Computed values

PET-OMAD-S (machine-learned potential) run on HfTiO4 (Pmma), Pmma order with 100% unlike pairs finished: ΔE relative to the Pmn21 configuration = 6.642 meV atom⁻¹
HSEsol run on W₂Se₃Te (Pmm2) (remark: doubtful: it includes the strain energy of another functional's geometry) finished: ΔE relative to the Pmn21 configuration = 0.720 meV atom⁻¹
MACE-MPA-0 (machine-learned potential) run on InGaAs₂ (Fdd2) finished: ΔE relative to the Pmn21 configuration = -4.958 meV atom⁻¹
r²SCAN run on YTaO₄ (yttrium tantalate) (Pmma) finished: ΔE relative to the Pmn21 configuration = 167.9 meV atom⁻¹
GGA-PBEsol run on GaAlAs₂ (Pmc2₁) (remark: doubtful: it includes the strain energy of another functional's geometry) finished: ΔE relative to the Pmn21 configuration = 1.026 meV atom⁻¹
PBE+U run on MgZnO₂ (Cm), Cm order with 54% unlike pairs (remark: doubtful: it includes the strain energy of another functional's geometry) finished: ΔE relative to the Pmn21 configuration = -0.512 meV atom⁻¹
GGA-PBEsol run on Sn₂SSe (P2₁/c) finished: ΔE relative to the Pmn21 configuration = -0.276 meV atom⁻¹
PET-OMAD-S+D3(BJ) (machine-learned potential) run on W₂S₃Se (Pmm2) finished: ΔE relative to the Pmn21 configuration = 1.050 meV atom⁻¹
PBE+D3 run on Cu₃PS₄ (copper thiophosphate) (Pm) (remark: doubtful: it includes the strain energy of another functional's geometry) finished: ΔE relative to the Pmn21 configuration = 118.5 meV atom⁻¹
rigid-ion Morse (force field) run on GeSiO₄ (P2/m) finished: ΔE relative to the Pmn21 configuration = 0.263 meV atom⁻¹
GGA-PBEsol run on SnGeS₂ (P1) (remark: doubtful: it includes the strain energy of another functional's geometry) finished: ΔE relative to the Pmn21 configuration = -2.433 meV atom⁻¹
r2SCAN+D3(BJ) run on W2SSe3 (P3m1) finished: ΔE relative to the Pmn21 configuration = 3.707 meV atom⁻¹
PET-OMAD-S (machine-learned potential) run on Zn₃MoN₄ (Pm) finished: ΔE relative to the Pmn21 configuration = 153.7 meV atom⁻¹
GFN1-xTB (tight binding) run on InGaP2 (Fdd2) finished: ΔE relative to the Pmn21 configuration = -7.261 meV atom⁻¹
GGA-PBEsol run on MgZn₃S₄ (Pm), Pm order with 42% unlike pairs finished: ΔE relative to the Pmn21 configuration = 3.697 meV atom⁻¹
LDA (VWN) run on Ge₂SSe (Pmc2₁) (remark: doubtful: it includes the strain energy of another functional's geometry) finished: ΔE relative to the Pmn21 configuration = -0.136 meV atom⁻¹
PET-OMat-S+D3(BJ) (machine-learned potential) run on LiGaS₂ (lithium thiogallate) (P-4m2) finished: ΔE relative to the Pmn21 configuration = -77.65 meV atom⁻¹